Calculated properties

The reaction [C4H9O3P]H* + HfCl4 → [C4H9O3P]HfCl3* + HCl at a full inhibitor layer of butylphosphonic acid (bound by BuPO3H2 → PC4H10O3* + ½ H2; 5.6 per nm²), less one molecule per cell, on bare TiN(100) (1.78 nm² cell) was studied in r2SCAN+rVV10 (remark: not checked against measurements), where its reaction energy from the separated reactants to the adsorbed products equals 0.72 eV.
The reaction Si-O + H2O → Si-OH + H-O of one molecule with one Si-O bond in Na2Si2O5 glass (for cleavage of one typical 1.58 Å bond between the Si under attack (bound to 4 O) and the departing O (bound to 1 Si and 3 Na, at 92°, 108° and 132° to that bond)) was studied in r2SCAN on r2SCAN+rVV10 geometries (remark: the same calculation in r2SCAN+rVV10 missed its lab check on reaction energies; a learned potential made the glass; other bonds change too; the search is unsure in glasses with a metal; the attacked bond doesn't fully break), where its overall reaction energy from the free gas molecule and guest-free glass to the product (negative if downhill) equals 0.19 eV.
The reaction [Cl]* + Hf(NMe2)4 → NMe2* + [Cl]Hf(NMe2)3 (Hf(NMe2)4 = tetrakis(dimethylamido)hafnium) at a full inhibitor layer of trichloro(propyl)silane (bound by Si(nPr)Cl3 → SiC3H7* + 3 Cl*; 1.3 per nm²) on bare (110) face of tungsten (1.48 nm² surface unit cell) was studied in rev-vdW-DF2//r2SCAN+rVV10 (remark: not checked against measurements), where its reaction energy from the separated reactants to the separated products equals -0.71 eV.
Within HSE06-D3(BJ)//r2SCAN+rVV10 with a CCSD(T) cluster correction, the etch step (*O)3Si(CH3) + HF(g) + NH3(g) → (*O)2SiF(CH3) + *OH + NH3(g) (HF breaking the Si-O back bond, with NH3 as the proton's relay) on amorphous SiO2 with a surface Si-CH3 density of 4.1 nm⁻² (reacting Si initially has nearest neighbors O at 1.62, 1.64 and 1.67 Å and C at 1.85 Å and loses its bond to the one at 1.62 Å, 1.45 nm² cell) (remark: not checked against measurements; may include the release of crowding strain; one patch of a glass that a learned potential made; one site of one small amorphous model) is found to have a reaction energy from separated reactants to separated products of -0.07 eV and a reaction energy from separated reactants to adsorbed products of -0.54 eV.
Within optB88-vdW//r2SCAN+rVV10, the reaction GeCl4 → GeCl3* + Cl* (opening one of the surface's Si-Si bonds) on Si(100)-(2×1), with one H on each dimer atom (1.18 nm² cell) (remark: not checked against measurements) is found to have a reaction energy from the separated reactants to the adsorbed products of -1.10 eV.
Within r2SCAN+rVV10//rev-vdW-DF2, CCHCHC(a) → CCHCC(a) + H(a) on the Rh(211) facet (remark: not checked against measurements; the slab's lower magnetic state isn't used) is found to have a ΔE_r (each adsorbed species calculated separately) of 0.58 eV.
NH2(ads) → NH(ads) + H(ads) on Si-terminated CoSi2(111) was studied in r2SCAN+rVV10//rev-vdW-DF2 (remark: not checked against measurements), where its ΔE_r (each adsorbed species calculated separately) equals 0.98 eV.
The reaction O-H* + HfCp(NMe2)3 → O-Hf(C5H5)(NMe2)2* + HNMe2 (HfCp(NMe2)3 = (cyclopentadienyl)tris(dimethylamido)hafnium) at a full inhibitor layer of HCOOH (bound by HCOOH + OH* → CHO2* + H2O; 6.7 per nm²), less one molecule per cell, on a-HfO2 with a surface OH coverage of 6.7 per nm² (1.19 nm² surface unit cell) was studied in r2SCAN+rVV10 (remark: not checked against measurements; a surface atom is drawn up, over an unknown barrier; one patch of a glass that a learned potential made; other bonds change too), where its reaction energy from the separated reactants to the adsorbed products equals -1.04 eV and its reaction energy from the separated reactants to the separated products equals -0.58 eV.
Within rev-vdW-DF2, the dissociation of adsorbed N(CH3)2 into adsorbed CH3NCH2 and H on the Al/Sc-terminated Al3Sc(111) surface (remark: not checked against measurements) is found to have a ΔE_r (each adsorbed species calculated separately) of -0.46 eV.
Within r2SCAN+rVV10, the reaction N-H* + SiH(NMe2)3 → N-SiH(NMe2)2* + HNMe2 (first ligand exchange) on AlN(10-10) surface with every top-layer Al capped by one NH2 and every top-layer N capped by one H (surface cell area 0.93 nm²) (remark: not checked against measurements; other bonds change too) is found to have a reaction energy from separated reactants to separated products of -0.34 eV, a reaction energy from separated reactants to adsorbed products, before desorption of -0.76 eV and a product desorption energy of 0.43 eV.
The reaction Hf-O + H2 → Hf-H + H-O of one molecule with one Hf-O bond in HfSiO4 glass (single site chosen for a low-energy TS and product: bond length 1.94 Å, Hf under attack bound to 7 O, departing O bound to 2 Hf with a bond angle of 122°) was studied in r2SCAN on r2SCAN+rVV10 geometries (remark: the same calculation in r2SCAN+rVV10 missed its lab check on reaction energies; a learned potential made the glass; other bonds change too; the search is unsure in glasses with a metal; the attacked bond doesn't fully break), where its overall reaction energy from the free gas molecule and guest-free glass to the product (negative if downhill) equals 0.28 eV.
The reaction Cl* + H* → HCl(g) (recombinative desorption) at neighbouring atoms of two dimers in one row (Si-Cl and Si-H) on otherwise H-covered Si(001)-2×1, with one P atom as the first atom's partner in its dimer (no H on P, 2.36 nm² cell) was studied in RPBE//r2SCAN+rVV10 (remark: not checked against measurements), where its overall reaction energy, products separated equals 2.79 eV.
The etch step *ZnF2 + HCl(g) → *ZnF2-Cl + H (on 1 F) (HCl splitting its H-Cl bond) on fluorinated wurtzite ZnO(0001), with 5.6 bridging F per nm² (1.08 nm² supercell) was studied in RPBE//r2SCAN+rVV10 (remark: not checked against measurements; other bonds change too; the polar slab has an unscreened field; the product isn't quite the equation's), where its product energy minus the sum of the isolated reactant energies equals -0.53 eV.
CH2C(ads) → CHC(ads) + H(ads) on Al-terminated RuAl(100) was studied in optB88-vdW//rev-vdW-DF2 (remark: not checked against measurements), where its ΔE_r (each adsorbed species calculated separately) equals 0.09 eV.
Within RPBE//rev-vdW-DF2, splitting of chemisorbed MoBr2 into adsorbed MoBr and a bromine adatom on Si-terminated MoSi2(112) with the tetragonal structure (remark: this method puts whole depositions too far uphill) is found to have a ΔE_r (each adsorbed species calculated separately) of -0.21 eV.
SiF4(ads) → SiF3(ads) + F(ads) on Si-terminated Mo3Si(110) was studied in optB88-vdW//rev-vdW-DF2 (remark: not checked against measurements), where its ΔE_r (each adsorbed species calculated separately) equals -0.44 eV.
CH3C(C)CH2(a) → CH3C(C)CH(a) + H(a) on the Ru(0001) facet was studied in r2SCAN+rVV10//rev-vdW-DF2 (remark: not checked against measurements), where its ΔE_r (each adsorbed species calculated separately) equals -0.27 eV.
The reaction O-H* + MoO2Cl2 → O-MoO2Cl* + HCl at a full inhibitor layer of aniline (bound by aniline + OH* → C6H6N* + H2O; 4.5 per nm²) on amorphous Al2O3 with 7.2 OH per nm² (1.11 nm² cell) was studied in rev-vdW-DF2//r2SCAN+rVV10 (remark: not checked against measurements; one patch of a glass that a learned potential made; the slab has a lower form), where its reaction energy from the separated reactants to the separated products equals 0.93 eV.
the elementary step Si2Cl6* → SiCl2SiCl3* + Cl* on the Ni-terminated (100) surface of δ-Ni2Si (axes b < a < c) was studied in optB88-vdW//rev-vdW-DF2 (remark: not checked against measurements; a pose with a barely broken bond is lower), where its ΔE_r (each adsorbed species calculated separately) equals -1.48 eV.
The reaction Si-CH3 + NH3 → Si-NH2 + CH4 of one molecule with one Si-CH3 bond in hydrogenated a-SiCN containing 39 atom % H (Si36N22C28H54 supercell) (one representative site, d(Si–C) = 1.87 Å, attacked Si bound to 1 N + 3 C, leaving C to 3 H + 1 Si, ∠Si–C–X = 105°, 113°, 116°) was studied in PBE0-D3(BJ) on r2SCAN+rVV10 geometries (remark: the same calculation in r2SCAN+rVV10 missed its lab check on reaction energies; the glass is a bond-switching model), where its ΔE_rxn (vs. free molecule + empty glass, by-product removed to the gas phase, negative = favourable) equals -0.75 eV.
The reaction benzotriazole → C6H4N3* + H* (by N-H scission, opening one of the surface's Si-N bonds) on amorphous Si3N4 with 4.3 NH2 and 4.3 NH per nm² (1.16 nm² cell) was studied in r2SCAN+rVV10 (remark: not checked against measurements; its edge-sharing tetrahedra may be unusually reactive; one patch of a glass that a learned potential made; the slab has a lower form), where its reaction energy from the separated reactants to the adsorbed products equals -0.82 eV.
Within r2SCAN+rVV10//rev-vdW-DF2, CH2OH(ads) → HCHO(ads) + H(ads) on Si-terminated NbSi2(10-12) (remark: not checked against measurements; the surface itself rearranges) is found to have a ΔE_r (each adsorbed species calculated separately) of -0.69 eV.
Within r2SCAN+rVV10, the reaction [C5HF6O2]* + MoO2Cl2 → Cl* + [C5HF6O2]MoO2Cl* at a full inhibitor layer of hexafluoroacetylacetone (enol) (bound by Hhfac → C5HO2F6* + ½ H2; 2.6 per nm²) on bare (110) face of molybdenum (1.54 nm² surface unit cell) (remark: not checked against measurements) is found to have a reaction energy from the separated reactants to the adsorbed products of 0.40 eV.
Within HSE06-D3(BJ)//r2SCAN+rVV10, the reaction SiH4 → SiH3* + H* on bare Ge(100), with buckled dimers (p(2×2)) (1.28 nm² cell) (remark: not checked against measurements) is found to have a reaction energy from the separated reactants to the adsorbed products of -1.61 eV.
Within rev-vdW-DF2, Al(N(CH3)2)* dissociating to Al* + N(CH3)2* on IrAl(110) terminated by both Al and Ir (remark: this method puts whole depositions too far uphill) is found to have a ΔE_r (each adsorbed species calculated separately) of 0.85 eV.
Within RPBE//rev-vdW-DF2, the reaction Pt(CH3)(Cp)* → Pt(Cp)* + CH3* on Si-terminated PtSi(011) (axes b < a < c) (remark: this method puts whole depositions too far uphill; the surface itself rearranges) is found to have a ΔE_r (each adsorbed species calculated separately) of -1.39 eV.
the dissociation of adsorbed SiH2Cl2 into adsorbed SiH2Cl and Cl on the Co/Si-terminated CoSi(100) surface was studied in RPBE//rev-vdW-DF2 (remark: not checked against measurements), where its ΔE_r (each adsorbed species calculated separately) equals -0.05 eV.
Within rev-vdW-DF2, CH2NH(ads) → CHNH(ads) + H(ads) on Al-terminated Al3Ti(110) (remark: not checked against measurements) is found to have a ΔE_r (each adsorbed species calculated separately) of 0.26 eV.
the conversion of cyclo[CH2CH2CH2CHCH]* to cyclo[CH2CH2CHCHCH]* + H* over RhSi(011) (MnP prototype, Si-terminated, axes b < a < c) was studied in r2SCAN+rVV10//rev-vdW-DF2 (remark: not checked against measurements), where its ΔE_r (each adsorbed species calculated separately) equals -0.13 eV.
the dissociation of adsorbed SiHCH2CHCH2 into adsorbed SiCH2CHCH2 and H on the Ni/Si-terminated NiSi(111) surface was studied in RPBE//rev-vdW-DF2 (remark: not checked against measurements; the surface itself rearranges; a pose that displaces a surface atom is lower), where its ΔE_r (each adsorbed species calculated separately) equals -0.19 eV.
Within r2SCAN+rVV10, the reaction Si-CH3 + H2 → Si-H + CH4 of one molecule with one Si-CH3 bond in amorphous organosilicate dielectric (SiCOH) averaging 0.33 methyl groups per silicon atom (simulated as Si30C10O55H30) (one site picked for a low-lying TS, d(Si–C) = 1.83 Å, attacked Si bound to 3 O + 1 C, leaving C to 3 H + 1 Si, ∠Si–C–X = 107°, 112°, 113°) (remark: this method missed its lab check on reaction energies; the glass is a bond-switching model) is found to have a ΔE_rxn (vs. free molecule + empty glass, by-product removed to the gas phase, negative = favourable) of -0.06 eV.
Within PBE0-D3(BJ) on r2SCAN+rVV10 geometries, the reaction Zr-O + H2O → Zr-OH + H-O of one molecule with one Zr-O bond in ZrO2 glass (lowest value found among bonds of this type) (remark: the same calculation in r2SCAN+rVV10 missed its lab check on reaction energies; a learned potential made the glass; the search is unsure in glasses with a metal; the attacked bond doesn't fully break) is found to have an overall reaction energy from the free gas molecule and guest-free glass to the product (negative if downhill) of -1.09 eV.